Simulation summary

[DFT-PBEsol] SrCl4 (P-1, triclinic): polycrystalline shear modulus in the Voigt-Reuss-Hill approximation = 3.96 GPa, Young's modulus (Voigt–Reuss–Hill average) = 10.38 GPa, Hill-averaged Poisson ratio = 0.310, longitudinal acoustic velocity (polycrystalline average) = 2.341 km/s, transverse wave speed c_T in a polycrystalline solid = 1.228 km/s
[DFT-PBEsol] Cd2BaO3 (P-3m1, trigonal): polycrystalline shear modulus in the Voigt-Reuss-Hill approximation = 32.75 GPa, Young's modulus (Voigt–Reuss–Hill average) = 89.62 GPa, elastic modulus C11 = 158.2 GPa, elastic modulus C12 = 101.8 GPa, elastic modulus C13 = 84.40 GPa
[PET-OMat-S (machine-learned potential)] Ga3Fe2Mn (Cmmm, orthorhombic): polycrystalline shear modulus in the Voigt-Reuss-Hill approximation = 63.08 GPa, Young's modulus (Voigt–Reuss–Hill average) = 155.9 GPa, Hill-averaged Poisson ratio = 0.236, longitudinal acoustic velocity (polycrystalline average) = 5.135 km/s, transverse wave speed c_T in a polycrystalline solid = 3.019 km/s, elastic-constant Debye temperature T_D = 403.7 K
[PET-OMAD-S (machine-learned potential)] ScCaSb (I4/mmm, tetragonal): polycrystalline shear modulus in the Voigt-Reuss-Hill approximation = 29.74 GPa, Young's modulus (Voigt–Reuss–Hill average) = 74.11 GPa, elastic modulus C11 = 78.09 GPa, elastic modulus C12 = 32.02 GPa, elastic modulus C13 = 29.48 GPa, elastic modulus C33 = 102.1 GPa
[PET-OMat-S+D3(BJ) (machine-learned potential)] IrBaCsH6 (F-43m, cubic): polycrystalline shear modulus in the Voigt-Reuss-Hill approximation = 10.45 GPa, Young's modulus (Voigt–Reuss–Hill average) = 28.04 GPa, elastic modulus C11 = 47.66 GPa, elastic modulus C12 = 20.40 GPa, elastic modulus C44 = 8.74 GPa, Hill-averaged Poisson ratio = 0.342
[MACE-MPA-0 (machine-learned potential)] RhIrCa (Imma, orthorhombic): polycrystalline shear modulus in the Voigt-Reuss-Hill approximation = 56.27 GPa, Young's modulus (Voigt–Reuss–Hill average) = 148.6 GPa, Hill-averaged Poisson ratio = 0.321, longitudinal acoustic velocity (polycrystalline average) = 4.575 km/s, transverse wave speed c_T in a polycrystalline solid = 2.350 km/s, elastic-constant Debye temperature T_D = 297.9 K
[PET-MAD-S 1.6 (machine-learned potential)] CuIr4Ta3 (Pmmm, orthorhombic): polycrystalline shear modulus in the Voigt-Reuss-Hill approximation = 75.90 GPa, Young's modulus (Voigt–Reuss–Hill average) = 205.3 GPa, Hill-averaged Poisson ratio = 0.353, longitudinal acoustic velocity (polycrystalline average) = 4.226 km/s, transverse wave speed c_T in a polycrystalline solid = 2.016 km/s, elastic-constant Debye temperature T_D = 272.0 K
[PET-OMAD-S (machine-learned potential)] Zn3Cu2 (P-3m1, trigonal): polycrystalline shear modulus in the Voigt-Reuss-Hill approximation = 32.68 GPa, Young's modulus (Voigt–Reuss–Hill average) = 88.51 GPa, elastic modulus C11 = 146.3 GPa, elastic modulus C12 = 91.75 GPa, elastic modulus C13 = 56.30 GPa, elastic modulus C33 = 209.7 GPa
[Stillinger-Weber (force field)] ordered Cd0.8Zn0.2Se0.2Te0.8 (R3m, rhombohedral): polycrystalline shear modulus in the Voigt-Reuss-Hill approximation = 21.68 GPa, Young's modulus (Voigt–Reuss–Hill average) = 56.38 GPa, elastic modulus C11 = 80.64 GPa, elastic modulus C12 = 33.38 GPa, elastic modulus C13 = 29.30 GPa, elastic modulus C33 = 78.34 GPa
[PET-OMAD-S (machine-learned potential)] Al2InN3 (Cmc21, orthorhombic): polycrystalline shear modulus in the Voigt-Reuss-Hill approximation = 90.91 GPa, Young's modulus (Voigt–Reuss–Hill average) = 232.1 GPa, Hill-averaged Poisson ratio = 0.276, empirical-model Hv = 13.73 GPa, longitudinal acoustic velocity (polycrystalline average) = 7.747 km/s, transverse wave speed c_T in a polycrystalline solid = 4.306 km/s
[SevenNet-l3i5 (machine-learned potential)] Zn3Te2Se (Immm, orthorhombic): polycrystalline shear modulus in the Voigt-Reuss-Hill approximation = 22.52 GPa, Young's modulus (Voigt–Reuss–Hill average) = 59.73 GPa, Hill-averaged Poisson ratio = 0.326, longitudinal acoustic velocity (polycrystalline average) = 3.661 km/s, transverse wave speed c_T in a polycrystalline solid = 1.860 km/s, elastic-constant Debye temperature T_D = 219.7 K
[PET-MAD-S 1.6 (machine-learned potential)] Cd2BaF6 (Immm, orthorhombic): polycrystalline shear modulus in the Voigt-Reuss-Hill approximation = 21.31 GPa, Young's modulus (Voigt–Reuss–Hill average) = 59.02 GPa, Hill-averaged Poisson ratio = 0.385, longitudinal acoustic velocity (polycrystalline average) = 4.410 km/s, transverse wave speed c_T in a polycrystalline solid = 1.909 km/s, elastic-constant Debye temperature T_D = 260.2 K
[PET-OMat-S (machine-learned potential)] SnMnNa2Cl6 (R3, rhombohedral): polycrystalline shear modulus in the Voigt-Reuss-Hill approximation = 9.87 GPa, Young's modulus (Voigt–Reuss–Hill average) = 26.42 GPa, elastic modulus C11 = 40.85 GPa, elastic modulus C12 = 20.74 GPa, elastic modulus C13 = 21.23 GPa, elastic modulus C33 = 37.41 GPa
[MACE-MPA-0 (machine-learned potential)] Na2YBiSe4 (P2/m): polycrystalline shear modulus in the Voigt-Reuss-Hill approximation = 21.35 GPa, Young's modulus (Voigt–Reuss–Hill average) = 53.48 GPa, Hill-averaged Poisson ratio = 0.253, longitudinal acoustic velocity (polycrystalline average) = 3.561 km/s, transverse wave speed c_T in a polycrystalline solid = 2.049 km/s, elastic-constant Debye temperature T_D = 226.0 K
[SevenNet-l3i5 (machine-learned potential)] ZnCs2Si (Cmcm, orthorhombic): polycrystalline shear modulus in the Voigt-Reuss-Hill approximation = 6.63 GPa, Young's modulus (Voigt–Reuss–Hill average) = 16.94 GPa, Hill-averaged Poisson ratio = 0.278, longitudinal acoustic velocity (polycrystalline average) = 2.337 km/s, transverse wave speed c_T in a polycrystalline solid = 1.296 km/s, elastic-constant Debye temperature T_D = 128.1 K
[PET-MAD-S 1.6 (machine-learned potential)] Rh7Ti (Fm-3m, cubic): polycrystalline shear modulus in the Voigt-Reuss-Hill approximation = 136.2 GPa, Young's modulus (Voigt–Reuss–Hill average) = 341.9 GPa, elastic modulus C11 = 359.1 GPa, elastic modulus C12 = 169.1 GPa, elastic modulus C44 = 173.5 GPa, Hill-averaged Poisson ratio = 0.255